Computed values

compound	symmetry	system	theory	remark	result	experiment
monoclinic Sb$_{2}$Te$_{2}$O$_{7}$	C2/m, #12	-	PBEsol	-	electron band mass 0.69 m0	-
rhombohedral Mo$_{2}$W$_{2}$Ta	R$\bar{3}$m, #166	-	PET-OMat-S (machine-learned potential)	-	formation enthalpy -0.07 eV per atom	-
Rb2RuCl4Br2	I4/mmm	(100) surface, 7.1 Å film	r2SCAN	-	mean nearest-neighbour distance 2.613 Å; distance between the top and bottom atomic planes of the slab 6.796 Å; minimum nearest-neighbour distance 2.312 Å	-
monoclinic In$_{2}$Mg(010)	Cm, #8	film thickness 10.0 Å	r2SCAN	doubtful	mean density of states in a window of roughly ±0.2 eV centred on E$_{F}$ 0.386 states/eV per atom	-
tetragonal NiZr$_{4}$P	P4/mcc, #124	-	PBEsol+DMFT	-	maximum dynamically screened moment of a d shell in the paramagnetic state 0.054 μ_B; largest instantaneous d-shell magnetic moment 1.055 μ_B	-
monoclinic Cd$_{5}$MgTe$_{6}$	P2, #3	substitutional Zn on the Cd site ($\mathrm{Zn_{Cd}}$) (site 3 of 3), 1 out of 10	DD-RSH-CAM	-	calculated widest gap in the density of states around E$_{F}$ 2.107 eV; calculated occupied-unoccupied gap 2.107 eV	-
monoclinic CeBaI$_{4}$	C2/c, #15	-	PBEsol	-	maximum site-projected spin moment 1.079 μ_B; mean density of states in a window of roughly ±0.4 eV centred on E$_{F}$ 1.235 states/eV per atom; spin polarisation of the electronic states near the Fermi level 83.13 %	-
orthorhombic GaIn$_{4}$P$_{3}$Sb$_{2}$	F222, #22	-	r2SCAN0+SOC	-	calculated widest gap in the density of states around E$_{F}$ 1.283 eV; calculated occupied-unoccupied gap 1.283 eV	-
orthorhombic Li$_{5}$NBr$_{2}$(010)	Immm, #71	film thickness 6.0 Å	HISS	-	calculated E$_{g}$^dir 3.417 eV	-
rhombohedral Ga$_{4}$Ir$_{2}$RuSr	R$\bar{3}$m, #166	substitutional Na on the Sr site ($\mathrm{Na_{Sr}}$), 1 out of 4	BEEF-vdW	doubtful: it includes the strain energy of another functional's geometry	ΔE$_{sub}$ 1.51 eV	-
monoclinic NiTa$_{2}$Ge(010)	P2$_{1}$/m, #11	film thickness 7.2 Å	HSE06	doubtful: it includes the strain energy of another functional's geometry	γ$_{surf}$ 2.70 J/m2	-
trigonal PuRb$_{2}$Cl$_{6}$(10$\bar{1}$0)	P$\bar{3}$m1, #164	film thickness 6.3 Å	PBEsol	-	ionization potential 5.06 eV	-
AuAg4In7	Amm2	neutral In vacancy (6-fold site), 24-atom cell, from the pure elements	rev-vdW-DF2	doubtful: it includes the strain energy of another functional's geometry	E$_{form}$ 0.71 eV	-
Mg2GeO4	R-3	-	SevenNet-l3i5 (machine-learned potential)	-	elastic tensor component C$_{44}$ 28.13 GPa; maximum phonon frequency at Γ (simulation cell) 773.6 cm⁻¹; Poisson's ratio (Hill) 0.360; longitudinal acoustic velocity (polycrystalline average) 6.584 km/s; shear sound speed (polycrystalline) 3.081 km/s; Debye temperature from elastic wave velocities 430.5 K	Mg2GeO4 (olivine structure, Pnma): longitudinal speed of sound 7.31 km/s (polycrystal, bulk density 4.038 g/cm3), transverse speed of sound 4.22 km/s (polycrystal, bulk density 3.97 g/cm3)
tetragonal ZnPd$_{7}$As$_{2}$Te$_{2}$	I4/mmm, #139	neutral Pd vacancy ($\mathrm{V_{Pd}}$) (10-fold site), 24-atom supercell, elemental reference states	HSE06	doubtful: it includes the strain energy of another functional's geometry	E$_{form}$ 1.88 eV	-
monoclinic Ti$_{4}$W$_{2}$VNbC$_{8}$	C2/m, #12	-	SOGGA	-	mean density of states in a window of roughly ±0.4 eV centred on E$_{F}$ 0.370 states/eV per atom	-